First-principles data

Q: What does the study of a defect (r2SCAN+rVV10, against HSE06's band edges) give for a Znᵢ center in CdSnSb₂ (I4̄2d)?
A: The energy of formation of the defect with the Fermi energy at the gap centre, in the growth limit that favours it is 1.52 eV and the interstitial E_f at E_F = E_g/2 (elemental chemical potential) is 1.29 eV.

Task: estimate the the study of a defect (r2SCAN, against HSE06's band edges, with one trapped carrier's self-interaction removed) result for a Zn_Ga center in CuBe₂GaS₄ (I4̄2m).
Answer: energy of formation of the defect with the Fermi energy at the gap centre, in the growth limit that favours it -0.39 eV

Task: estimate the the study of a defect (r2SCAN, against HSE06's band edges) result for a Na_Ca center in layered perovskite Ca₃Ti₂O₇.
Answer: energy of formation of the defect with the Fermi energy at the gap centre, in the growth limit that favours it 0.27 eV

Task: estimate the the study of a defect (r2SCAN, against HSE06's band edges) result for In on Bi's site in Bi2MgO5 (Pbca).
Answer: energy of formation of the defect with the Fermi energy at the gap centre, in the growth limit that favours it 1.47 eV

Q: What does the study of a defect (r2SCAN, against HSE06's band edges, with one trapped carrier's self-interaction removed) give for a B_N center in c-boron nitride?
A: The energy of formation of the defect with the Fermi energy at the gap centre, in the growth limit that favours it is 5.13 eV.

Task: estimate the the study of a defect (r2SCAN+rVV10, against HSE06's band edges) result for a Clᵢ center in diindium pentatelluride(I).
Answer: energy of formation of the defect with the Fermi energy at the gap centre, in the growth limit that favours it 1.22 eV and interstitial E_f at E_F = E_g/2 (elemental chemical potential) -0.37 eV

Task: estimate the the study of a defect (r2SCAN, against HSE06's band edges) result for Tl on Zn's site in Cu2ZnSiTe2S2 (C2).
Answer: energy of formation of the defect with the Fermi energy at the gap centre, in the growth limit that favours it 1.23 eV

Task: estimate the the study of a defect (r2SCAN, against HSE06's band edges) result for a Clᵢ center in Ga₂SnO₄ (Ama2).
Answer: energy of formation of the defect with the Fermi energy at the gap centre, in the growth limit that favours it 1.19 eV and interstitial E_f at E_F = E_g/2 (elemental chemical potential) -0.53 eV

Task: estimate the the study of a defect (r2SCAN, against HSE06's band edges) result for an Agᵢ center in Zn₂SnSiP₄ (I4̄).
Answer: energy of formation of the defect with the Fermi energy at the gap centre, in the growth limit that favours it 2.17 eV and interstitial E_f at E_F = E_g/2 (elemental chemical potential) 2.17 eV

Q: What does the study of a defect (r2SCAN, against HSE06's band edges) give for a Cr_Ga center in ZnGaAsS (R3m)?
A: The energy of formation of the defect with the Fermi energy at the gap centre, in the growth limit that favours it is 1.08 eV.

Q: What does the study of a defect (r2SCAN, against HSE06's band edges, with one trapped carrier's self-interaction removed) give for an Al_Ge center in Ge₃N₄ (germanium nitride) (P31c)?
A: The energy of formation of the defect with the Fermi energy at the gap centre, in the growth limit that favours it is 0.55 eV.

Task: estimate the the study of a defect (r2SCAN+rVV10, against HSE06's band edges, with one trapped carrier's self-interaction removed) result for a P_Te center in MgZnTe₂ (P4̄m2).
Answer: energy of formation of the defect with the Fermi energy at the gap centre, in the growth limit that favours it 0.56 eV